First-principles data

Neutral antisite Ga on the Zr sublattice (site 1 of 2) in Zr₄AuGaN₂ [P6̄m2] (32-atom simulation cell) was studied in r2SCAN meta-GGA, where its average outward breathing displacement of the defect's nearest neighbours equals 0.159 Å and its largest atomic shift in the host crystal equals 0.276 Å. Within r2SCAN meta-GGA, a neutral vacancy on the S sublattice (site 5 of 5) in TiSn₃S₅Se₃ [P1] (24-atom cell, μ_i = μ_i(pure element)) (remark: doubtful: it includes the strain energy of another functional's geometry) is found to have an E_form of 1.27 eV. A neutral F interstitial in TaSn₂Pt₂Se₁₀ [P3̄m1] (45-atom cell, μ_i = μ_i(pure element)) was studied in rVV10, where its E_form equals -2.97 eV. the (100) Pd₂NiF₈ surface [C2/m] (d_slab = 4.5 Å) was studied in WC (remark: not the ground state; doubtful: it includes the strain energy of another functional's geometry), where its E_surf equals 0.77 J/m². Pb substituting for In in ZnInAlTe₄ [I4̄] (site fraction 1/8) was studied in HSE06 hybrid DFT, where its calculated width of the largest electronic gap close to E_F equals 0.747 eV and its maximum local spin moment equals 0.140 μB. Sb substituting for As (site 4 of 6) in BaAs₂ [Pc] (site fraction 1/24) was studied in BEEF-vdW (remark: doubtful: it includes the strain energy of another functional's geometry), where its substitution energy equals 0.22 eV. Within r2SCAN meta-GGA, a neutral Se vacancy (next to 2 Al and 1 Ga) in a sheet of GaAlSe3 (60-atom cell) (remark: doubtful) is found to have a CBM depth below vacuum of 4.00 eV. Neutral antisite Te on the S sublattice in La₈AsTe₄S₃ [R3̄m] (32-atom simulation cell) was studied in rev-vdW-DF2, where its DOS near E_F (about ±0.4 eV) equals 0.435 states/eV per atom. A neutral vacancy on the Mo sublattice (next to 2 Mo, 2 Nb and 4 Ti) in Ti₂NbMo₅ [I4/mmm] (32-atom simulation cell) was studied in HSE03, where its DOS near E_F (about ±0.4 eV) equals 0.909 states/eV per atom. the (100) CaTi₂Ir₂ surface [I4/mmm] (d_slab = 6.3 Å) was studied in BLYP, where its DOS near E_F (about ±0.2 eV) equals 1.095 states/eV per atom. Sc₅GeS₅ [C2/m] was studied in PET-OMAD-S (machine-learned potential), where its Debye temperature from elastic wave velocities equals 468.6 K. InAl₄As₄Sb [R3m] was studied in SG4, where its directional harmonic mean hole mass ⟨1/m_h*⟩⁻¹ equals 0.213 mₑ. An atomically thin sheet of LaOAt [P4/nmm] (2-layer slab) was studied in HSE06+D3, where its average distance from each atom to its closest neighbor equals 2.780 Å, its thickness d from the bottommost to the topmost atom equals 16.17 Å and its average interlayer spacing equals 9.777 Å. Within DFT (PBEsol), Ta₂Co₃Al₃ [P4̄m2] is found to have a DOS near E_F (about ±0.4 eV) of 1.018 states/eV per atom, an electron spin polarization in an energy window around E_F of -5.22 % and a maximum local spin moment of 0.493 μB. Within r2SCAN meta-GGA, neutral antisite Ir on the Mn sublattice in IrMnO₄ [I4₁md] (24-atom cell, μ_i = μ_i(pure element)) (remark: doubtful) is found to have an E_form of 3.46 eV. A (110)-oriented slab of PtCuAl (roughly 8 Å in thickness, outermost Cu sites occupied by Co) was studied in HISS, where its calculated bandgap energy equals 0.00 eV. Mg₂PtSn [P6₃/mmc] was studied in rMS-RPBEl (remark: doubtful: it includes the strain energy of another functional's geometry), where its formation energy equals -0.60 eV atom⁻¹. Au₃Sb₂ [Pbam] was studied in HSE06 hybrid DFT (remark: doubtful), where its DOS near E_F (about ±0.2 eV) equals 0.317 states/eV per atom. Within r2SCAN meta-GGA, Pt substituting for Ti in ilmenite NiTiO3 [R-3] (1 in 8) is found to have a lattice parameter a of 5.036 Å, a c-axis length of 13.77 Å, a mean dopant–neighbour distance over the 6 closest atoms of 2.037 Å and a change in average atomic volume of 0.578 %. Within r²SCAN+SOC, BaPt₂InSn [P2₁/m] is found to have a DOS near E_F (about ±0.2 eV) of 0.555 states/eV per atom. the (110) Hf₂AgCu surface [P4mm] (d_slab = 11.7 Å) was studied in GAM, where its work function φ equals 4.15 eV. TaTi₂C₂Si [P3̄m1] was studied in r²SCAN+SOC, where its DOS near E_F (about ±0.4 eV) equals 0.264 states/eV per atom. PtPd₁₂In₃ [P4/mmm] was studied in r2SCAN meta-GGA, where its lattice parameter a equals 3.970 Å and its c-axis length equals 15.94 Å. Within HISS, La₆In₂N [Fm3̄m] is found to have a DOS near E_F (about ±0.2 eV) of 0.433 states/eV per atom. Within r²SCAN+D3(BJ), SnGe3C2 [P3m1] is found to have a DOS near E_F (about ±0.4 eV) of 0.135 states/eV per atom. A (110)-oriented slab of CaLaPdAu (roughly 10 Å in thickness, outermost Au sites occupied by Cu) was studied in SOGGA, where its work function φ equals 2.63 eV. Ba substituting for Rb in Rb₂PdAgF₆ [I4/mmm] (site fraction 1/6) was studied in PET-OMat-S (machine-learned potential), where its substitution energy equals -2.90 eV. Within r2SCAN meta-GGA, a neutral Sb vacancy in InNiSb [F-43m] (24-atom cell, from the pure elements) (remark: doubtful) is found to have an E_form of 1.42 eV. Ca substituting for La in La3ZnAlS7 [P63] (1 in 12) was studied in PET-MAD-S 1.6 (machine-learned potential), where its substitution energy equals 1.65 eV. ScNi9Ge2 [P4/mmm] was studied in HSE06 hybrid DFT, where its DOS near E_F (about ±0.4 eV) equals 0.475 states/eV per atom. Within r²SCAN+D3(BJ), neutral antisite Zr on the Se sublattice (site 2 of 4) in Zr₂TiS₂Se₄ [P3m1] (36-atom simulation cell) (remark: doubtful: a label or description may not fit the structure that was computed) is found to have a calculated energy gap between occupied and unoccupied states of 0.000 eV. Mg4Hf3ZrNi8 [I4/mmm] was studied in DFT (PBEsol), where its formation energy equals -0.29 eV atom⁻¹.